m-HfO₂, C–Sn complex (C(O)–Sn(Hf)), charge -1, spin 1/2, on the O site with 4 Hf at a mean 2.20 Å, about C1 symmetry, nucleus: O with 3 Hf at 2.08 to 2.14 Å, 2.68 Å from the atom with the most spin by r2SCAN on HSE06 geometries (remark: this charge is never the stable one; in a test radical the isotropic part was over 25% off the all-electron value) → ¹⁷O Fermi contact term -16.1 MHz, axial component of the ¹⁷O hyperfine tensor, (A∥ − A_iso)/2 -7.70 MHz
monoclinic ZrO₂, Ge–vacancy complex (Ge(Zr)–v(O)), charge +1, spin 1/2, on the O site with 3 Zr at a mean 2.09 Å, about C1 symmetry, nucleus: O with 1 Ge at 1.96 Å and 2 Zr at 2.09 to 2.11 Å, 1.96 Å from the atom with the most spin by PBEsol on HSE06 geometries (remark: this charge is never the stable one) → ¹⁷O Fermi contact term -48.6 MHz, axial component of the ¹⁷O hyperfine tensor, (A∥ − A_iso)/2 -16.5 MHz, ¹⁷O NQCC -2.81 MHz, net spin within the atom's Voronoi cell 0.113 electrons
α-Al₂O₃, Tc on the Al site, charge -1, spin 1/2, about C3 symmetry, nucleus: O with 3 Al at 1.79 to 1.92 Å and 1 Tc at 2.07 Å, 2.07 Å from the atom with the most spin, mean of 3 alike by PBEsol on HSE06 geometries → ¹⁷O Fermi contact term -1.41 MHz, axial component of the ¹⁷O hyperfine tensor, (A∥ − A_iso)/2 -3.74 MHz, ¹⁷O NQCC 2.07 MHz, net spin within the atom's Voronoi cell 0.029 electrons